First-principles data

Crystal, Space group, System, Theory, Remark, Result
diamond cubic elemental silicon, -, "Ag_Si–H_i pair, total magnetic moment 1 μB for q = -1 and 0 μB for q = -2", r2SCAN, one charge would lose its carrier to a band; this level is far from its measurements; this method missed its lab check, E(-/2-) - E_VBM 0.93 eV; E_CBM - E(-/2-) -0.16 eV
gas-phase reaction Hf(NCO)(NMe2)3 → Hf(NMe2)3 + NCO, -, -, a collision-limit estimate on ωB97M(2)//PBE0-D3(BJ), not checked against measurements, log₁₀ of the upper-bound high-pressure-limit rate coefficient in s⁻¹ at 200 °C -42.7; log₁₀ of the upper-bound high-pressure-limit rate coefficient in s⁻¹ at 300 °C -31.9; log₁₀ of the upper-bound high-pressure-limit rate coefficient in s⁻¹ at 400 °C -24.4
Co(CO)3⁻ + CO channel of dissociative attachment to Co(CO)4 in the gas phase, -, -, r²SCAN-D4//ωB97X-D3(BJ), not checked against measurements; the double hybrid and the other functionals disagree, thermodynamic threshold (T = 0 K) -0.56 eV
4H-carborundum, -, Ti_i center, DD-RSH-CAM, a lower state may be missing; less sure for a partly filled d or f shell; this method missed its lab check, E(4+/3+) - E_VBM 0.32 eV; E_CBM - E(4+/3+) 3.02 eV; E(3+/2+) - E_VBM 0.85 eV; E_CBM - E(3+/2+) 2.49 eV; E(2+/+) - E_VBM 2.08 eV; E_CBM - E(2+/+) 1.26 eV
amorphous-phase InGaZnO4, -, "Ga atom (with a share of the trapped electrons; neighbours O at 1.89, 1.90 and 1.91 Å; nearest metal Zn at 2.56 Å; 1.7 Å from the defect) at an O vacancy (charge 0; the missing O was bonded to 1 In, 1 Ga and 1 Zn; nearest metals Ga at 1.7 Å, Zn at 1.8 Å, In at 2.4 Å, Zn at 3.2 Å and In at 3.4 Å)", r2SCAN, a learned potential made the glass, s-electron gain inside the atomic sphere vs. the same atom with no defect 0.10
α-quartz SiO2, P3221, "Ga on Si's site, charge +1, spin 1, about C1 symmetry", HSE06, "HSE06, which gave the structure, may spread the hole too far", total spin population on the Ga atoms -0.01 electrons; total spin population on the O atoms 2.05 electrons; total spin population on the Si atoms -0.04 electrons
the gas-phase dissociative electron attachment e⁻ + WOBr2 → WBr2⁻ + O, -, -, ωB97M-V//ωB97X-D3(BJ), not checked against measurements; a ground state's spin is unsure, thermodynamic threshold (T = 0 K) 5.57 eV
combined attack of HF and H3O⁺ on an InF2(H2O)-OIn(OH)2(H2O) cluster representing In2O3 with In–O bond rupture in aqueous medium, -, "3 additional explicit water molecules, 1 M preassociated etchant, incoming ligand binds to the metal first", PBE0-D3(BJ)/SMD//B3LYP-D4, "this method missed its lab check; rough, as its top isn't a saddle; the metal has fewer neighbors than in many solids, so may react far more easily than its film; the metal may hold too few waters; ωB97M-V's barriers on metals are below measured ones; forms with a further bridge, which can be much lower, were left out", "overall free-energy barrier ΔG‡ (25 °C, largest climb from the reactants or any earlier minimum) 47.9 kJ/mol; common logarithm of the transition-state theory (TST) rate per bond per second with 1 molar pre-associated etchant at 25 °C 4.4"
BO_ads → B_ads + O_ads on the (211) surface of rhodium, -, -, harmonic transition-state theory on rev-vdW-DF2, this method missed its lab check on barriers, "log10 k_fwd (s⁻¹) at 200 °C -6.1; log10 k_fwd (s⁻¹) at 300 °C -2.8; log10 k_fwd (s⁻¹) at 400 °C -0.6; common logarithm of the rate constant of the back reaction in s⁻¹ per site, at 300 °C and unit coverages 4.7"
am-HfO2 with 6.7 F per nm² of surface, -, "reaction Hf* + 4 F* + 3 HNMe2(g) → Hf vacancy + HfF(NMe2)3(g) + 3 HF(g) at a top Hf atom (originally bonded to 5 F and 1 O), 1.19 nm² supercell", r²SCAN+rVV10, "this method missed its lab check on which materials etch; one patch of a glass that a learned potential made; the surface is metastable, as it has a lower form", overall energy of reaction per atom etched 7.76 eV
β-Si3N4(0001) with NH2 at 6.0 × 10¹⁴ cm⁻² and NH at 6.0 × 10¹⁴ cm⁻², -, "reaction N-H* + SiHCl3 → N-SiCl3* + H2 (first ligand exchange), cell area 1.50 nm²", HSE06-D3(BJ)//r²SCAN+rVV10, -, theoretical initial band gap E_g of the thin slab with its surface states 4.14 eV; slab HOMO energy vs. vacuum before reaction -4.87 eV; E_LUMO of the slab vs. vacuum (before the step) -0.73 eV; theoretical thin-slab E_g including surface states after reaction and desorption of any gaseous byproduct 4.44 eV; top of the slab's occupied states referenced to vacuum after the step once any gaseous product has left -5.50 eV; slab LUMO energy relative to vacuum after the reaction step (any gaseous product removed) -1.06 eV
"Mo(C6H6)* on a-Al2O3 (7.2 OH/nm², formed via Mo(C6H6)2 → Mo(C6H6)* + C6H6)", -, "H2 adsorbed, in-plane cell area 1.11 nm², pressure of the gas 10 Pa", transition-state theory on r²SCAN+rVV10, not checked against measurements; one patch of a glass that a learned potential made; the precursor's own reaction is doubtful; the slab has a lower form, "log₁₀ of the equilibrium fractional surface coverage of the undissociated molecule at 250 °C, reactions excluded -7.4"
SiO2 on Si(001) (model 3), -, "interstitial H (charge +1; 4.8 Å into the amorphous SiO2 from the interface; nearest its centre are H at 0.0 Å, O at 1.1 Å and O at 1.4 Å) in a stack", PBEsol on HSE06 geometries, atoms' shifts narrowly missed their lab check; one small model of the interface, "defect-induced initial-state ΔE_B(O 1s) for one atom at a distance of 1.1 Å from the defect center 2.96 eV; defect-induced initial-state ΔE_B(O 1s) for one atom at a distance of 1.4 Å from the defect center 1.87 eV; defect-induced initial-state ΔE_B(Si 2p) for one atom at a distance of 2.3 Å from the defect center 1.47 eV; defect-induced initial-state ΔE_B(O 1s) for one atom at a distance of 2.4 Å from the defect center 1.30 eV; defect-induced Si 2p core-level binding energy shift (initial-state approximation, single atom at 2.4 Å from the defect centre, lower-valued of 2 groups there) 1.25 eV; initial-state contribution to the defect-induced Si 2p binding-energy shift ΔE_B of an individual atom 2.4 Å from the defect center (algebraically higher of 2 distinct shifts at that distance) 1.39 eV"
the gas-phase dissociation SiH(NMe2)3 → SiH(NMe2)2 + NMe2, -, -, r²SCAN-D4//ωB97X-D3(BJ), not checked against measurements, BDE at 0 K 3.74 eV
wurtzite gallium(III) nitride, "P63mc, hexagonal", "vacancy on Ga's site, charge state -3, free-carrier scattering neglected, directionally averaged", HSE06 (partly with r²SCAN force constants) + T-matrix and Boltzmann transport, the same calculation in r2SCAN missed its lab check on dopants that give free carriers; the defect's scattering is probably a little low; a lower structure may have been missed; this charge state may not be the stable one, "κ_lat(300 K) at a defect concentration of 1×10¹⁷ cm⁻³ 238 W m-1 K-1; k_L (300 K, defect conc. 1e18 cm⁻³) 232 W m-1 K-1; phononic thermal conductivity at 300 K with 1 × 10¹⁹ defects per cubic centimetre 191 W m-1 K-1; lattice contribution to the thermal conductivity at 300 K with 1 × 10²⁰ defects per cm³ 92.4 W m-1 K-1; κ_lat(300 K) at a defect concentration of 1×10²¹ cm⁻³ 29.7 W m-1 K-1"
c-indium sesquioxide, -, "vacancy on In's site, In position of site symmetry C2, defect charge -3, defect density 1E20/cm³, electron-phonon scattering not included", PBEsol (partly with r²SCAN force constants) + T-matrix and Boltzmann transport, the same calculation in r2SCAN missed its lab check on dopants that give free carriers; the defect's scattering is probably a little low; the change in the bonds probably reaches beyond the atoms calculated; a lower structure may have been missed; this charge state may not be the stable one, drop in κ_lat at T = 300 K 25 %; added lattice thermal resistivity Δ(1/κ_L) at 300 K 26 m K/kW